Simulation summary

HISS predicts that Mo₃VS₄Se₄ (space group Imm2) has a DOS within ~0.4 eV of EF of 0.200 states/eV per atom. DFT (PBEsol) gives the (100) facet of Nb₈Ni (space group I4/mmm) (t_film = 4.8 Å) an E_surf of 2.74 J m⁻². MS-PBEl predicts that Ba₂SrFeSn₂O₉ (space group P3m1) (remark: doubtful: it includes the strain energy of another functional's geometry) has a formation energy per atom of -2.05 eV per atom. BLYP predicts that a neutral S antisite on the P site (SP) in NiPS (space group Pca2₁) (24-atom simulation cell, with respect to the elemental phases) (remark: doubtful: it includes the strain energy of another functional's geometry) has a defect formation energy of 0.53 eV. rev-vdW-DF2 gives the (001) facet of Ir₅Rh₄ (space group Immm) (t_film = 17.1 Å) (remark: doubtful: it includes the strain energy of another functional's geometry) an E_surf of 3.29 J m⁻². HSE06 hybrid DFT gives the (110) facet of La₃Ni₃Ge₂ (space group Cmcm) (t_film = 7.8 Å) a theoretical electronic band gap of 0.00 eV. DFT (PBEsol) gives the (110) facet of Rb₂TeO₂F₄ (space group C2/m) (t_film = 10.4 Å) a valence band maximum below the vacuum level of 5.81 eV. r2SCAN meta-GGA gives a neutral vacant Ba site (VBa) (site 2 of 3) in Ba₅LaO₆ (space group C2/m) (calculated in a cell of 36 atoms) a mean outward relaxation of the nearest neighbours around the defect of 0.218 angstrom and a maximum host-atom displacement of 0.304 angstrom.